Formula & System & Theory & Remark & Result \\
\hline
bilayer of GaSe-type In2SSe (Se-In-In-S from the bottom) on InSe sliding from AbbA BaaB to AbbA CbbC stacking & site order bottom to top, uppercase = anion, coherently strained layers & rev-vdW-DF2 & not checked against measurements & lattice constant 3.995 Å; change in the electrostatic potential step (vacuum above minus below) -0.5 mV; switchable 2D polarization (half the magnitude of the change in the vertical dipole per area) 0.002 pC/m \\
α-cristobalite SiO₂(101) with 4.9 Q3 silanols (single Si-OH) per nm² & reaction O-HfBr3* + H → O-HfBr2* + HBr (ligand's removal by a hydrogen atom; following O-H* + HfBr4 → O-HfBr3* + HBr; the grafted Hf is bonded to one O and one OH of the surface), surface supercell of 1.63 nm² & transition-state theory on HSE06-D3(BJ)//r2SCAN+rVV10 & not checked against measurements; a lower path may exist; the products lie above the transition state & log10 of the rate of crossing the barrier in s⁻¹ (from the gas at 1 Torr, per free site, 100 °C) -3.9; log10 of the rate of crossing the barrier in s⁻¹ (from the gas at 1 Torr, per free site, 200 °C) -2.1; log10 of the rate of crossing the barrier in s⁻¹ (from the gas at 1 Torr, per free site, 300 °C) -0.8; log10 of the rate of crossing the barrier in s⁻¹ (from the gas at 1 Torr, per free site, 400 °C) 0.0 \\